Computed values

r²SCAN + SOC gives tetragonal In2Te3 [I4_1md] a number density of carriers of each sign without doping at 900 K of 2.9e+16 cm^-3.
r²SCAN + SOC predicts that hexagonal CrN2 [P-6m2] (remark: The undoped crystal's own electrons and holes change the coefficient by 10 μV/K or more up to 10¹⁸ per cm³ at 600 K and up to 10¹⁹ at 900 K, and the second set's often at heavier doping and lower temperature too. Those values hang on the gap, and on giving electrons and holes the same relaxation time. r2SCAN usually makes a gap too narrow. HSE06 gives these bands a gap of 0.47 eV) has a number density of carriers of each sign without doping at 300 K of 7.4e+14 cm^-3, a number density of carriers of each sign without doping at 600 K of 5.2e+17 cm^-3 and a number density of carriers of each sign without doping at 900 K of 7e+18 cm^-3.
r²SCAN + SOC gives tetragonal CaLa2Ta2N6 [I4/mmm] (remark: The undoped crystal's own electrons and holes change the coefficient by 10 μV/K or more up to 10¹⁸ per cm³ at 300 K, up to 10¹⁹ at 600 K and up to 10²⁰ at 900 K, and the second set's often at heavier doping and lower temperature too. Those values, of which some even have their sign reversed, hang on the gap, and on giving electrons and holes the same relaxation time. r2SCAN usually makes a gap too narrow. HSE06 gives these bands a gap of 0.78 eV) a number density of carriers of each sign without doping at 300 K of 9.7e+16 cm^-3, a number density of carriers of each sign without doping at 600 K of 3.8e+18 cm^-3 and a number density of carriers of each sign without doping at 900 K of 1.7e+19 cm^-3.
HSE06 + SOC predicts that monoclinic Ca3HfZr2N6 [C2/m] has a number density of carriers of each sign without doping at 900 K of 1.3e+16 cm^-3.
r²SCAN + SOC predicts that tetragonal Cd2OS [I-42d] (remark: The undoped crystal's own electrons and holes change the coefficient by 10 μV/K or more up to 10¹⁸ per cm³ at 600 K and up to 10¹⁹ at 900 K, and the second set's often at heavier doping and lower temperature too. Those values, of which some even have their sign reversed, hang on the gap, and on giving electrons and holes the same relaxation time. r2SCAN usually makes a gap too narrow. HSE06 gives these bands a gap of 1.33 eV) has a number density of carriers of each sign without doping at 600 K of 4.3e+16 cm^-3 and a number density of carriers of each sign without doping at 900 K of 7.9e+17 cm^-3.
r²SCAN + SOC predicts that ZrGeTe3Se [Cmc21] (remark: The undoped crystal's own electrons and holes change the coefficient by 10 μV/K or more up to 10¹⁸ per cm³ at 600 K and up to 10¹⁹ at 900 K, and the second set's often at heavier doping and lower temperature too. Those values hang on the gap, and on giving electrons and holes the same relaxation time. r2SCAN usually makes a gap too narrow. HSE06 gives these bands a gap of 0.84 eV) has a number density of carriers of each sign without doping at 300 K of 3.3e+14 cm^-3, a number density of carriers of each sign without doping at 600 K of 2.7e+17 cm^-3 and a number density of carriers of each sign without doping at 900 K of 3.7e+18 cm^-3.
HSE06 + SOC predicts that tetragonal MgCdSi2As4 [I-4] has a number density of carriers of each sign without doping at 900 K of 4.9e+14 cm^-3.
HSE06 + SOC gives skutterudite RhSb3 a number density of carriers of each sign without doping at 300 K of 1.6e+17 cm^-3, a number density of carriers of each sign without doping at 600 K of 2.5e+18 cm^-3 and a number density of carriers of each sign without doping at 900 K of 9.4e+18 cm^-3.
HSE06 + SOC predicts that monoclinic GeAsP [P2_1] has a number density of carriers of each sign without doping at 900 K of 1.2e+16 cm^-3.
HSE06 + SOC gives rhombohedral BiCuP2Se6 [R-3] a number density of carriers of each sign without doping at 900 K of 1.1e+16 cm^-3.
r²SCAN + SOC predicts that pyrochlore Sn2Ta2O7 (remark: The undoped crystal's own electrons and holes change the coefficient by 10 μV/K or more up to 10¹⁸ per cm³ at 900 K, and the second set's often at heavier doping and lower temperature too. Those values hang on the gap, and on giving electrons and holes the same relaxation time. r2SCAN usually makes a gap too narrow. HSE06 gives these bands a gap of 2.27 eV; The holes are so heavy that they may hop rather than move in bands, which the calculation assumes) has a number density of carriers of each sign without doping at 900 K of 9.5e+16 cm^-3.
HSE06 + SOC predicts that Cd4ZnTe5 [R3m] has a number density of carriers of each sign without doping at 900 K of 5.1e+15 cm^-3.
HSE06 + SOC gives monoclinic GeIrTe [P2_1/c] a number density of carriers of each sign without doping at 600 K of 2.4e+14 cm^-3 and a number density of carriers of each sign without doping at 900 K of 5.1e+16 cm^-3.
HSE06 + SOC gives tetragonal Sn4GeTe5 [I4] a number density of carriers of each sign without doping at 300 K of 7.4e+15 cm^-3, a number density of carriers of each sign without doping at 600 K of 8.1e+17 cm^-3 and a number density of carriers of each sign without doping at 900 K of 6.3e+18 cm^-3.
r²SCAN + SOC predicts that orthorhombic Cu2CdSnSe2S2 [Fmm2] (remark: The undoped crystal's own electrons and holes change the coefficient by 10 μV/K or more up to 10¹⁸ per cm³ at 300 K, up to 10¹⁹ at 600 K and up to 10²⁰ at 900 K, and the second set's often at heavier doping and lower temperature too. Those values, of which some even have their sign reversed, hang on the gap, and on giving electrons and holes the same relaxation time. r2SCAN usually makes a gap too narrow. HSE06 gives these bands a gap of 0.82 eV) has a number density of carriers of each sign without doping at 300 K of 1.5e+17 cm^-3, a number density of carriers of each sign without doping at 600 K of 2.8e+18 cm^-3 and a number density of carriers of each sign without doping at 900 K of 1.1e+19 cm^-3.
r²SCAN + SOC gives chalcopyrite ZnSnP2 a number density of carriers of each sign without doping at 900 K of 2.1e+16 cm^-3.
r²SCAN + SOC gives Ca2ZnSbN [P4/mmm] (remark: The undoped crystal's own electrons and holes change the coefficient by 10 μV/K or more up to 10²¹ per cm³ at 300 K, up to 10²¹ at 600 K and up to 10²¹ at 900 K, and the second set's often at heavier doping and lower temperature too. Those values hang on the overlap, and on giving electrons and holes the same relaxation time. r2SCAN can close a real gap. HSE06 gives these bands no gap) a number density of carriers of each sign without doping at 300 K of 3.5e+20 cm^-3, a number density of carriers of each sign without doping at 600 K of 3.8e+20 cm^-3 and a number density of carriers of each sign without doping at 900 K of 4.1e+20 cm^-3.
HSE06 + SOC gives Th3Sb4 [I-43d] a number density of carriers of each sign without doping at 300 K of 3.7e+18 cm^-3, a number density of carriers of each sign without doping at 600 K of 2.1e+19 cm^-3 and a number density of carriers of each sign without doping at 900 K of 5.5e+19 cm^-3.
r²SCAN + SOC gives WSeS [P-3m1] (remark: The undoped crystal's own electrons and holes change the coefficient by 10 μV/K or more up to 10¹⁸ per cm³ at 600 K and up to 10¹⁹ at 900 K, and the second set's often at heavier doping and lower temperature too. Those values hang on the gap, and on giving electrons and holes the same relaxation time. r2SCAN usually makes a gap too narrow. HSE06 gives these bands a gap of 0.96 eV) a number density of carriers of each sign without doping at 600 K of 8.1e+16 cm^-3 and a number density of carriers of each sign without doping at 900 K of 1.5e+18 cm^-3.
HSE06 + SOC gives D022 NbAl3 [I4/mmm] a number density of carriers of each sign without doping at 300 K of 2.9e+20 cm^-3, a number density of carriers of each sign without doping at 600 K of 3.3e+20 cm^-3 and a number density of carriers of each sign without doping at 900 K of 3.9e+20 cm^-3.
HSE06 + SOC predicts that tetragonal BaAl2Si2 [I4/mmm] has a number density of carriers of each sign without doping at 300 K of 9.8e+20 cm^-3, a number density of carriers of each sign without doping at 600 K of 9.9e+20 cm^-3 and a number density of carriers of each sign without doping at 900 K of 1e+21 cm^-3.
r²SCAN + SOC predicts that orthorhombic BaSrMgSb2 [Cmc2_1] (remark: The undoped crystal's own electrons and holes change the coefficient by 10 μV/K or more up to 10¹⁸ per cm³ at 900 K, and the second set's often at heavier doping and lower temperature too. Those values hang on the gap, and on giving electrons and holes the same relaxation time. r2SCAN usually makes a gap too narrow. HSE06 gives these bands a gap of 0.87 eV) has a number density of carriers of each sign without doping at 600 K of 2.1e+16 cm^-3 and a number density of carriers of each sign without doping at 900 K of 4.6e+17 cm^-3.
HSE06 + SOC predicts that tetragonal Ba4YCuW2O12 [P4/mmm] has a number density of carriers of each sign without doping at 900 K of 6.8e+16 cm^-3.
r²SCAN + SOC gives tetragonal Cu2MgSnTe4 [I-4] (remark: The undoped crystal's own electrons and holes change the coefficient by 10 μV/K or more up to 10¹⁹ per cm³ at 300 K, up to 10²⁰ at 600 K and up to 10²⁰ at 900 K, and the second set's often at heavier doping and lower temperature too. Those values, of which some even have their sign reversed, hang on the gap, and on giving electrons and holes the same relaxation time. r2SCAN usually makes a gap too narrow. HSE06 gives these bands a gap of 0.54 eV) a number density of carriers of each sign without doping at 300 K of 2e+18 cm^-3, a number density of carriers of each sign without doping at 600 K of 1.3e+19 cm^-3 and a number density of carriers of each sign without doping at 900 K of 3.8e+19 cm^-3.
HSE06 + SOC predicts that orthorhombic HfSnS3 [Pnma] has a number density of carriers of each sign without doping at 900 K of 4.8e+15 cm^-3.
HSE06 + SOC predicts that Sr2Ca2Bi2O [I4/mmm] has a number density of carriers of each sign without doping at 600 K of 9.3e+15 cm^-3 and a number density of carriers of each sign without doping at 900 K of 2.2e+17 cm^-3.
HSE06 + SOC gives hexagonal YInSeS [P-6m2] a number density of carriers of each sign without doping at 600 K of 3.9e+14 cm^-3 and a number density of carriers of each sign without doping at 900 K of 4e+16 cm^-3.
HSE06 + SOC gives monoclinic Cu2P7 [C2/m] a number density of carriers of each sign without doping at 600 K of 2e+14 cm^-3 and a number density of carriers of each sign without doping at 900 K of 2.9e+16 cm^-3.
r²SCAN + SOC gives D024 TiPt3 [P63/mmc] (remark: The undoped crystal's own electrons and holes change the coefficient by 10 μV/K or more up to 10²¹ per cm³ at 300 K, up to 10²¹ at 600 K and up to 10²¹ at 900 K, and the second set's often at heavier doping and lower temperature too. Those values, of which some even have their sign reversed, hang on the overlap, and on giving electrons and holes the same relaxation time. HSE06 gives these bands no gap) a number density of carriers of each sign without doping at 300 K of 3.5e+20 cm^-3, a number density of carriers of each sign without doping at 600 K of 6.7e+20 cm^-3 and a number density of carriers of each sign without doping at 900 K of 1.1e+21 cm^-3.
HSE06 + SOC gives trigonal Cd2TeSe [P3m1] a number density of carriers of each sign without doping at 600 K of 4.7e+15 cm^-3 and a number density of carriers of each sign without doping at 900 K of 1.2e+17 cm^-3.
HSE06 + SOC predicts that tetragonal SrLa2Ta2N6 [I4/mmm] has a number density of carriers of each sign without doping at 600 K of 3.8e+16 cm^-3 and a number density of carriers of each sign without doping at 900 K of 9.9e+17 cm^-3.
HSE06 + SOC predicts that orthorhombic Cu2HgSiSe2S2 [Fmm2] has a number density of carriers of each sign without doping at 900 K of 1.8e+16 cm^-3.